With r2SCAN+rVV10, we obtain for O17 Pb15 Ti1 [Pmm2] a bulk modulus of 39 GPa.

With r²SCAN, we obtain for Cu4 In1 Mn1(11-20) surface [P6_3mc] a surface energy σ of 1.5 J/m^2.

With r2SCAN+U, we obtain for Sr8Cu7BeF32 [Immm] a mean atomic volume of 14 Å³ per atom.

Calculations on O8 P2 Sr1 Ti1 [C2/c] with G₀W₀@r2SCAN, before the exciton yield a calculated QP gap E_g (G₀W₀, no e–h interaction) of 5.55 eV.

Calculations on Ca23 Ge4 O32 Sb1 [Amm2] with HSE yield a calculated energy gap of 1.2 eV.

With r²SCAN, we obtain for Sn2 Ta1(111) surface [Fddd] a surface energy σ of 1.2 J/m^2.

Calculations on K2NiF4-type K2MgF4 with r²SCAN yield a D_calc of 2.88 g cm⁻³, an E_compound − E_competing phases of -2 meV per atom and a cohesive energy of 4.39 eV atom⁻¹. Experiment gives it a density of 2.88 g/cm³ (pycnometry).

Calculations on K2CuCl5 [I4mm] with HSE yield a calculated smallest valence-to-conduction band separation at the same k-point of 1.23 eV.